At the CHGNet 0.3.0 (machine-learned potential) level, Ruddlesden-Popper strontium orthotitanate shows a lowest optical-branch frequency at the BZ center (negative for an imaginary mode) of 100.5 cm⁻¹.

According to PBEsol, cubic ordered Mg₀.₇₅Cd₀.₂₅O (Pm3̄m) (ε_biax = -2% in the (001) plane) has a lowest optical-branch frequency at the BZ center (negative for an imaginary mode) of 106.2 cm⁻¹, a direction-averaged optical dielectric constant of 3.900, a polarization-averaged long-wavelength refractive index of 1.975 and a refractive index difference ne − no of 0.017.

According to PET-MAD-S 1.6 (machine-learned potential), Sr4AlNbO8 (C2/m) has a lowest optical-branch frequency at the BZ center (negative for an imaginary mode) of 104.9 cm⁻¹.

At the PBEsol level, trigonal Zn₂MgTe₃ (P3m1) shows a lowest optical-branch frequency at the BZ center (negative for an imaginary mode) of 34.57 cm⁻¹, a direction-averaged optical dielectric constant of 7.928 and a polarization-averaged long-wavelength refractive index of 2.816.

At the GFN1-xTB (tight binding) level, Si3Ge5 (Pmm2) (+0.75% biaxial strain in the (100) plane) shows a lowest optical-branch frequency at the BZ center (negative for an imaginary mode) of 68.14 cm⁻¹.

According to PBE, a sheet of GaSe (-0.5% uniaxial strain along a shortest lattice vector) has a lowest optical-branch frequency at the BZ center (negative for an imaginary mode) of 54.52 cm⁻¹.

At the PET-OMAD-S (machine-learned potential) level, rhombohedral ordered Cd₀.₂Zn₀.₈S (R3m) shows a lowest optical-branch frequency at the BZ center (negative for an imaginary mode) of 37.91 cm⁻¹.

At the GFN1-xTB (tight binding) level, hcp Cu (P63/mmc) (+1% biaxial strain in the (0001) plane) shows a lowest optical-branch frequency at the BZ center (negative for an imaginary mode) of 67.62 cm⁻¹.